DFT results

crystal; symmetry; case; method; remark; base-10 logarithm of the diffusivity D (m²/s) at 100 °C; base-10 logarithm of the diffusivity D (m²/s) at 400 °C; base-10 logarithm of the diffusivity D (m²/s) at 800 °C; Arrhenius activation energy Ea of diffusion at 400 °C [eV]; log10 of the diffusion pre-exponential factor D0 (m²/s) at 400 °C
copper dialuminide; I4/mcm, no. 140; Cl interstitial migration, slowest axis, ∥ (001) plane; PBEsol + harmonic transition-state theory on rescaled r²SCAN geometries and vibrations; "not checked against measurements; most of the impurity would be trapped at vacancies, so a measured diffusivity would be lower"; -27.9; -18.1; -13.6; 1.62; -6.0
titanium disilicide; Fddd, no. 70; N interstitial migration, a shortest and c longest, fastest direction ∥ [010]; r²SCAN + harmonic transition-state theory; not checked against measurements; -19.7; -13.7; -10.9; 1.00; -6.2